First-principles data

Task: estimate the EAM (force field) result for Cu5AgPt4 [P4/mmm, no. 123].
Answer: shear modulus (Hill average) 50.17 GPa, Young's modulus (Hill average) 136.7 GPa, elastic constant C11 248.3 GPa, elastic constant C12 106.7 GPa, elastic constant C13 148.4 GPa and elastic constant C33 190.7 GPa

Q: What does r2SCAN-L give for a neutral Ti-on-Sr antisite defect (TiSr) (site 1 of 2) in SnTi2Sr3O9 [P-3m1, no. 164] (supercell size: 30 atoms, reference: pure elements) (remark: doubtful: it includes the strain energy of another functional's geometry)?
A: The formation energy is 4.23 eV.

Task: estimate the MACE-MPA-0 (machine-learned potential) result for CrFeCo4 [P-1].
Answer: bulk modulus 190 GPa

Q: What does r2SCAN+D3(BJ) give for Al3B5N5P3 [Cm]?
A: The hole mass (harmonic mean over directions) is 0.467 m_e.

Q: What does r2SCAN meta-GGA give for a Si dopant on a Sb site (SiSb) in BeNaSb [P63/mmc, no. 194] (1 in every 8 substituted)?
A: The lattice constant a is 4.120 Å, the lattice constant c is 9.233 Å, the mean distance from the doped site to its 3 nearest neighbours is 2.239 Å and the change in volume per atom is -2.307 %.

Q: What does DFT (PBEsol) give for Bi substituting for Te (next to 6 Li and 3 Na) in NaLiTe [P-62m] (11.1% Bi) (remark: doubtful)?
A: The net spin moment of the cell is 0.407 μB and the largest spin moment on one atom is 0.124 μB.

Q: What does HSE06 hybrid DFT give for the (110) surface of MgAg2TeSe4 [Imma] (11.1 Å film) (remark: doubtful: it includes the strain energy of another functional's geometry)?
A: The surface energy is 0.25 J/m2.

Task: estimate the SCAN+rVV10 result for the SnGaIrCa (010) surface [Cmc21, no. 36] (10.5 Å thick layer) (remark: doubtful: it includes the strain energy of another functional's geometry).
Answer: surface energy 0.99 J/m2

Q: What does DFT-LDA give for the (100) surface of Na2PdSe2 [Cmc21] (3.7 Å film)?
A: The electron affinity is 3.14 eV.

Q: What does r2SCAN+SOC give for Au4Pt2Ca [I4/mmm, no. 139]?
A: The formation energy is -0.40 eV/atom.

Q: What does r2SCAN meta-GGA give for a (101)-oriented film of Ga3Zr5 (thickness ~7 Å, Al replacing the outermost Ga atoms)?
A: The density of states within about 0.2 eV of the Fermi level is 1.107 states/eV per atom.

Task: estimate the HISS result for a neutral missing Ta atom (VTa) in Co4IrTa [F-43m, no. 216] (24-atom simulation cell).
Answer: largest spin moment on one atom 2.094 μB